DFT results

ordered ZnS$_{0.75}$Se$_{0.25}$ (010) surface in Cm, monoclinic, 9.6 Å film by GGA-PBEsol => mean distance to the nearest neighbour 2.296 Å, distance between the film's outermost nuclei 8.251 Å, shortest distance between two atoms 2.230 Å
WMoC (11-20) surface in P3m1, trigonal, 7.6 Å film by GGA-PBEsol => mean distance to the nearest neighbour 2.060 Å, distance between the film's outermost nuclei 6.210 Å, shortest distance between two atoms 2.022 Å
ordered Ge$_{0.5}$Si$_{0.5}$O$_2$ (100) surface in Cmmm, orthorhombic, 9.1 Å film by GGA-PBEsol => mean distance to the nearest neighbour 1.769 Å, distance between the film's outermost nuclei 8.562 Å, shortest distance between two atoms 1.692 Å
CoPdNi, (11-20) film, about 8 Å thick, with In for the outermost Pd by GGA-PBEsol => mean distance to the nearest neighbour 2.400 Å, height between the outermost atoms 7.116 Å, distance from a replaced site to the nearest atom of the rest of the film 2.662 Å
ZrPtSi$_2$ (100) surface in Pmn2$_1$, orthorhombic, 4.1 Å film by GGA-PBE => mean distance to the nearest neighbour 2.518 Å, distance between the film's outermost nuclei 2.323 Å, shortest distance between two atoms 2.433 Å
ZrGeTe (100) surface in P4/nmm, tetragonal, 7.7 Å film by GGA-PBE => mean distance to the nearest neighbour 2.819 Å, distance between the film's outermost nuclei 6.332 Å, shortest distance between two atoms 2.672 Å
Ga$_2$NAs (11-20) surface in P3m1, trigonal, 3.6 Å film by GGA-PBE => mean distance to the nearest neighbour 2.003 Å, distance between the film's outermost nuclei 2.904 Å, shortest distance between two atoms 1.861 Å
LiSbO$_3$ (11-20) surface in R-3, rhombohedral, 10.4 Å film by r2SCAN meta-GGA => mean distance to the nearest neighbour 1.957 Å, distance between the film's outermost nuclei 9.964 Å, shortest distance between two atoms 1.861 Å
B2 YRh (110) surface, 9.6 Å film by GGA-PBEsol => mean distance to the nearest neighbour 2.834 Å, distance between the film's outermost nuclei 7.325 Å, shortest distance between two atoms 2.763 Å
Cd$_2$ZnSTe$_2$ (11-20) surface in P3m1, trigonal, 6.5 Å film by GGA-PBEsol => mean distance to the nearest neighbour 2.536 Å, distance between the film's outermost nuclei 5.053 Å, shortest distance between two atoms 2.451 Å
CdMnSe$_2$ (11-20) surface in R3m, rhombohedral, 8.6 Å film by GGA-PBE => mean distance to the nearest neighbour 2.534 Å, distance between the film's outermost nuclei 7.000 Å, shortest distance between two atoms 2.476 Å
ZrTaC2 in R-3m, (11-20) surface, 8.0 Å film by GGA-PBEsol => mean distance to the nearest neighbour 2.165 Å, distance between the film's outermost nuclei 6.338 Å, shortest distance between two atoms 2.065 Å